At the rev-vdW-DF2 level, Cu(hfac)2 adsorbed on Al-terminated θ-CuAl2(001) precovered with 15.9 Al per nm² (1.83 nm² cell, hfac: hexafluoroacetylacetonate) (remark: it may split as it lands) shows a length of the longest C-F bond within the adsorbed species of 1.37 angstrom.
At the rev-vdW-DF2 level, IrO(hfac) adsorbed on the Ir(111) surface (hfac: hexafluoroacetylacetonate) shows a length of the longest C-F bond within the adsorbed species of 1.36 angstrom.
According to rev-vdW-DF2, Cu(cyclo[CH2CH2CHCHCH2CHCHCH])(hfac) adsorbed on Cu(111) (hfac: hexafluoroacetylacetonate) (remark: some starts fell apart, so it may be short-lived) has a length of the longest C-F bond within the adsorbed species of 1.36 angstrom.